| formula | symmetry | system | theory | remark | A_dip(¹⁸¹Ta) (A∥ = A_iso + 2A_dip) [MHz] |
|---|---|---|---|---|---|
| HfZrO4 | Pc | Ta-on-Hf substitution, polar orthorhombic phase, Hf and Zr in alternate (001) planes, charge 0, spin 1/2, about C1 symmetry, nucleus: Ta with 7 O at 2.03 to 2.27 Å, part of the defect and with the most spin | PBEsol on HSE06 geometries | transition-metal guests' couplings missed their lab check; the orbital term is left out, and may be large; the isotropic part lacks core polarization | -63.3 |
| monoclinic HfO2 | P21/c | In on Hf's site next to Ta on Hf's site, charge +1, spin 1/2, about C1 symmetry, nucleus: Ta with 7 O at 1.93 to 2.25 Å, part of the defect, 3.71 Å from the atom with the most spin | r2SCAN on HSE06 geometries | transition-metal guests' couplings missed their lab check; the isotropic part lacks core polarization; in a test radical the isotropic part was over 25% off the all-electron value | 0.37 |